Simulation summary

crystal	symmetry	system	functional	result
CuBC4N4	P-43m	-	r2SCAN	depth of absorption at 30.4 nm by TDDFT 27.4 nm; depth of absorption at 58.4 nm by TDDFT 17.4 nm; reflectance at 30.4 nm by TDDFT 0.36 %; reflectance at 58.4 nm by TDDFT 4.5 %
rhombohedral DySbTe$_3$	R3m	-	r²SCAN+rVV10	lowest optical vibration 42 cm⁻¹; highest vibration at Γ, with the longitudinal shift 176 cm⁻¹
Zn5In2Te8	C2	-	r²SCAN+rVV10	density 5.70 g/cm³; energy above competing phases 15 meV/atom; cohesive energy 2.74 eV/atom
tetragonal Mn$_2$Fe$_3$Al$_4$	I4/mmm	double counting: fixed, bands: r2scan, kelvin: 600	r²SCAN+DMFT at 600 K with a fixed double counting, paramagnetic, with an assumed rate for phonons	paramagnet's resistivity at 600 K by DMFT 103 μΩ cm; paramagnet's Seebeck coefficient at 600 K by DMFT 3 μV/K
tetragonal Nb$_2$Si(103)	I4/mcm	-	r2SCAN	surface energy 2.6 J/m2
tetragonal ordered Mg$_{0.2}$Hg$_{0.8}$Te	I-4m2	temperature: 100	Boltzmann equation in r²SCAN	mean width of the phonons, as a share of their frequency, at 100 K by the Boltzmann equation in r2SCAN 1.52 %; share of the lattice thermal conductivity that is tunnelling between modes at 100 K by the Boltzmann equation in r2SCAN 1.63 %
LiNbO3-type ZnTiO$_3$	R3c	element: Zn	r²SCAN+U, harmonic	lowest optical phonon at Γ (negative if imaginary) by r2SCAN+U 125 cm⁻¹; highest phonon at Γ without the LO shift by r2SCAN+U 779 cm⁻¹; lowest phonon among the waves that double the cell (negative if imaginary) by r2SCAN+U 97 cm⁻¹; most imaginary phonon (negative, or 0 if there is none) by r2SCAN+U 0 cm⁻¹; top of the phonon spectrum by r2SCAN+U 786 cm⁻¹; mean phonon frequency by r2SCAN+U 355 cm⁻¹
triclinic Hg$_3$GeO$_4$	P1	-	r²SCANh	calculated least direct gap 3.59 eV; calculated band gap with spin-orbit coupling 3.10 eV; density 8.19 g/cm³; energy above competing phases 42 meV/atom
Na3GaS3	P21/c	-	DD-r²SCANH with spin-orbit coupling	excess of the least direct gap over the band gap by DD-r2SCANH 0.04 eV
hexagonal InTaSe$_2$	P-6m2	-	r²SCAN+rVV10	mean ε2 of the transitions between bands from 800 to 2500 nm 25.3; mean absorption of a small sphere in water from 700 to 1350 nm 9.26 μm² per μm³; mean absorption of a small sphere in water from 400 to 700 nm 17.8 μm² per μm³
tetragonal MnFe$_4$B$_2$P	I4/mcm	-	r2SCAN	bulk modulus 193 GPa
triclinic LaVN$_3$	P1	temperature: 900, carriers: electrons, doping: 19	r2SCAN	ratio of the best axis's peak power factor with electrons at 900 K by AMSET to the worst axis's at that doping 14.3; peak figure of merit with electrons at 900 K for an assumed lattice 0.49; electrons' deformation potential 0.9 eV; electronic permittivity, as AMSET was given it 10.4; static permittivity, as AMSET was given it 27.2; polar phonon's effective energy 53 meV